{"compound": "AcNiSb", "space_group": "F-43m", "method": "DFT-r2SCAN", "atomic volume [Å³/atom]": 26.3}
{"compound": "HfCu3O5", "space_group": "P-1, no. 2", "method": "DFT-r2SCAN", "crystallographic density D_x [g/cm³]": 7.68, "signed distance to the hull of all other phases (positive above) [meV/atom]": 44, "energy of cohesion [eV per atom]": 5.32}
{"compound": "FeP3N6", "space_group": "I-42d, no. 122", "method": "r2SCAN+rVV10", "formation energy [eV per atom]": -0.43}
{"compound": "InPd2Sb", "space_group": "Pmn21, no. 31", "method": "DFT-r2SCAN", "shear elastic modulus [GPa]": 35, "Young modulus [GPa]": 96}
{"compound": "Al3CuNb2", "space_group": "P63/mmc, no. 194", "method": "DFT-r2SCAN", "formation energy [eV per atom]": -0.48}
{"compound": "Bi2PdMn2", "space_group": "F-43m, no. 216", "method": "r2SCAN+rVV10", "crystallographic density D_x [g/cm³]": 9.27, "signed distance to the hull of all other phases (positive above) [meV/atom]": 108, "energy of cohesion [eV per atom]": 3.42, "DOS at E_F [per eV per atom]": 0.32}
{"compound": "Fe11Nb6Zr2", "space_group": "P-6m2, no. 187", "method": "DFT-r2SCAN", "net magnetization [μ_B/atom]": 1.15}
{"compound": "BaMnTaO5", "space_group": "P-1", "method": "r2SCAN+U", "maximum magnetic moment on an individual atom [Bohr magnetons]": 3.34, "magnetization [T]": 0.00, "magnetic energy difference ΔE = E_other − E_FM (lowest-energy other order) [meV per magnetic atom]": -13}